BeTe (beryllium telluride) in F4̄3m (+1.5% equibiaxial strain in (111)) was studied in DFT-PBEsol, where its elastic strain energy equals 3.889 meV/atom and its mean in-plane normal stress in the tension-positive convention equals 2.040 GPa.
Ca₅SrO₆ in C2/m (-1.5% equibiaxial strain in (001)) was studied in SevenNet-0 (machine-learned potential), where its elastic strain energy equals 4.347 meV/atom and its mean in-plane normal stress in the tension-positive convention equals -3.202 GPa.
Within DFT-PBEsol, Zn₃MgS₂Se₂ in R3m (+1% [0001] uniaxial strain, lateral dimensions fixed) is found to have an elastic strain energy of 0.812 meV/atom and a uniaxial stress σ (positive in tension) of 1.201 GPa.
Cd₃Zn₂SSe₄ in Imm2 (+0.75% equibiaxial strain in (001)) was studied in DFT-PBEsol, where its elastic strain energy equals 0.489 meV/atom and its mean in-plane normal stress in the tension-positive convention equals 0.415 GPa.
Within DFT-PBEsol, ZnGaAlS2O2 in C2 (+2% biaxial strain in the (001) plane) is found to have an elastic strain energy of 6.569 meV/atom and a mean in-plane normal stress in the tension-positive convention of 3.147 GPa.
Within mBEEF, AlN in Fm-3m (-1.2% biaxial strain in the (001) plane) is found to have an elastic strain energy of 4.274 meV/atom and a mean in-plane normal stress in the tension-positive convention of -6.655 GPa.
Within DFT-PBEsol, two-layer pseudowollastonite (calcium metasilicate) (+2.4% [001] uniaxial strain, lateral dimensions fixed) is found to have an elastic strain energy of 3.776 meV/atom and a uniaxial stress σ (positive in tension) of 3.770 GPa.
Within DFT-PBEsol, Rb₃CsTeHI in Imm2 (applied [100]–[010] shear of +3%) is found to have an elastic strain energy of 0.707 meV/atom and a σ_shear of 0.184 GPa.
chalcopyrite CuGaSe2 in I-42d (+1% biaxial strain in the (100) plane) was studied in DFT-r2SCAN, where its elastic strain energy equals 1.185 meV/atom and its mean in-plane normal stress in the tension-positive convention equals 0.859 GPa.
K2TeBr4I2 in I4/m (+1.5% biaxial strain in the (001) plane) was studied in PET-MAD-S 1.6 (machine-learned potential), where its elastic strain energy equals 0.801 meV/atom and its mean in-plane normal stress in the tension-positive convention equals 0.215 GPa.
Within PBEsol+U, K2Na2MgZn3P4 in Fmm2 (+1% uniaxial strain along [100]) is found to have an elastic strain energy of 0.456 meV/atom and a uniaxial stress σ (positive in tension) of 0.758 GPa.
NiSn4 in I4/mmm (-1.2% biaxial strain in the (001) plane) was studied in optB88-vdW (remark: doubtful), where its elastic strain energy equals 3.060 meV/atom.
Within DFT-PBEsol, B₄PAsSb₂ in I4̄2m (biaxially strained by +3% in the (001) plane, cell otherwise fixed) is found to have an elastic strain energy of 23.93 meV/atom and a mean in-plane normal stress in the tension-positive convention of 7.983 GPa.
Within DFT-r2SCAN, tetragonal barium metaplumbate in I4/mcm (+1% equibiaxial strain in (100)) is found to have an elastic strain energy of 1.983 meV/atom and a mean in-plane normal stress in the tension-positive convention of 1.974 GPa.
Within DFT (LDA), RbGaH4 in F-43m (-0.5% biaxial strain in the (111) plane) is found to have an elastic strain energy of 0.061 meV/atom and a mean in-plane normal stress in the tension-positive convention of -0.133 GPa.
Within DFT-PBEsol, delafossite CuYO₂ in R3̄m (+1% axial strain in the [112̄0] direction) is found to have an elastic strain energy of 0.689 meV/atom and a uniaxial stress σ (positive in tension) of 1.464 GPa.
Within r²SCAN+D4, Ga5Al2As4Sb3 in R3m (-0.5% biaxial strain in the (10-10) plane) is found to have an elastic strain energy of 0.529 meV/atom and a mean in-plane normal stress in the tension-positive convention of -0.689 GPa.
SnSi5 in I-4m2 (+1.5% uniaxial strain along [001]) was studied in PET-OMAD-S (machine-learned potential), where its elastic strain energy equals 1.142 meV/atom and its uniaxial stress σ (positive in tension) equals 1.152 GPa.
Within WC, IrLiSe₂ in R3̄m (+1.5% equibiaxial strain in (112̄0)) is found to have an elastic strain energy of 2.565 meV/atom and a mean in-plane normal stress in the tension-positive convention of 1.594 GPa.
Within DFT-PBEsol, orthorhombic zirconium molybdate (+1% axial strain in the [010] direction) is found to have an elastic strain energy of 0.237 meV/atom and a uniaxial stress σ (positive in tension) of 0.420 GPa.
Within revTPSS, Al₃GaSb₃As in Pmm2 (-1.5% equibiaxial strain in (100)) is found to have an elastic strain energy of 4.629 meV/atom and a mean in-plane normal stress in the tension-positive convention of -1.784 GPa.
Within r²SCAN+D3(BJ), YAlO₃ (yttrium orthoaluminate) in Imma (-3% axial strain in the [100] direction) is found to have an elastic strain energy of 11.03 meV/atom and a uniaxial stress σ (positive in tension) of -11.97 GPa.
Within MACE-MPA-0 (machine-learned potential), Ga2AlN2P in Imm2 (+0.5% biaxial strain in the (100) plane) is found to have an elastic strain energy of 0.469 meV/atom and a mean in-plane normal stress in the tension-positive convention of 1.075 GPa.
ZnGaScO₄ in R3m (biaxially strained by +1.5% in the (0001) plane, cell otherwise fixed) was studied in MS-PBEl, where its elastic strain energy equals 5.446 meV/atom and its mean in-plane normal stress in the tension-positive convention equals 5.397 GPa.